pristine p(2×2)-reconstructed Ge(100) with buckled dimers, surface Ge atom (bonded to 3 Ge, and to N of the adsorbate; 0.5 Å below the adsorbate-free surface's top heavy atom; one of 2 alike) beside intact adsorbed Sn(NMe2)4, surface coverage 0.78 nm⁻² / PBEsol ΔSCF on r²SCAN+rVV10 geometries (remark: its lab check passed, but had no case like this; a 3p hole stands in for the 3d one; at best metastable, as a reacted form is lower) / Ge 3d5/2 core-level binding energy (CLBE, from the surface's pre-adsorption vacuum level, aligned to one measured peak) 34.11 eV / binding energy offset of the germanium 3d5/2 photoemission peak from the substrate's own peak 0.28 eV
clean Cu(111) surface, Ge atom (in GeH3; bonded to 3 H, and to 3 Cu of the surface) of the adsorbed product of the step GeH4 → GeH3* + H*, surface coverage 1.14 nm⁻² / PBEsol ΔSCF on r²SCAN+rVV10 geometries (remark: its lab check passed, but had no case like this; a 3p hole stands in for the 3d one; the product may have lower forms) / Ge 3d5/2 BE (vs. EF, one-point calibration to experiment) 29.36 eV
clean β-Ga2O3(010) surface, Ge atom (in GeH3; bonded to 3 H, and to O of the surface) of reacted GeH4 (split into GeH3 (on O) and H (on Ga)), surface coverage 0.73 nm⁻² / HSE06 ΔSCF on r²SCAN+rVV10 geometries (remark: its lab check passed, but had no case like this; the surface is metastable, as it has a lower form; a 3p hole stands in for the 3d one; other products may be lower) / Ge 3d5/2 core-level binding energy (CLBE, from the surface's pre-adsorption vacuum level, aligned to one measured peak) 37.05 eV
clean p(2×2)-reconstructed Si0.5Ge0.5(100) surface with asymmetric dimers, surface Ge atom (bonded to 3 Si, and to Pt of the adsorbate; 0.6 Å below the adsorbate-free surface's top heavy atom) beside reacted Pt(MeCp)Me3 (split into C8H13Pt (on Ge and Si) and CH3 (on Si)), surface coverage 0.82 nm⁻² / HSE06 ΔSCF on r²SCAN+rVV10 geometries (remark: its lab check passed, but had no case like this; one random arrangement of the alloy; a 3p hole stands in for the 3d one; other products may be lower) / Ge 3d5/2 core-level binding energy (CLBE, from the surface's pre-adsorption vacuum level, aligned to one measured peak) 34.57 eV / binding energy offset of the germanium 3d5/2 photoemission peak from the substrate's own peak 0.63 eV